PBEsol run on Pb2Ge5Si5 (P3m1), neutral Ge vacancy (site 5 of 5), 36-atom cell finished: mean density of states in a window of roughly ±0.4 eV centred on E_F = 0.206 states/eV per atom
WC run on MnP-type palladium monosilicide(100), film 8.3 angstroms in thickness finished: work function Φ = 4.8 eV